First-principles data

Formula  System  Functional  Remark  Result
clean Ge(001)-2×1  reaction AsCl3(g) → AsCl2* + Cl* (dissociative adsorption; the two halves go to the two atoms of one dimer) at whichever two nearby dimer atoms give the lowest path (bare Ge and bare Ge), 2.56 nm² cell  r²SCAN+rVV10  this method missed its lab check on barriers  activation energy with respect to the adsorbed reactant 0.02 eV; ETS − E(separated reactants) -0.65 eV; barrier for the reverse reaction 1.86 eV; max(Ej − Ei) over all states i and later states j of the reaction path 0.02 eV
a-InGaO (In:Ga = 2:1)  O atom (bonded to 3 In and 1 Ga; to 2 In and 1 Ga without the defect; 3.97 Å from the defect) at an O vacancy (charge +2; the missing O was bonded to 3 In and 1 Ga; nearest metals In at 2.4 Å, Ga at 2.5 Å, In at 2.5 Å, In at 2.6 Å and Ga at 3.3 Å)  LAK on r²SCAN geometries  such values missed their lab check; a learned potential made the glass; includes a lasting rearrangement of the glass  ¹⁷O quadrupole coupling C_Q (eQV_zz/h) -1.28 MHz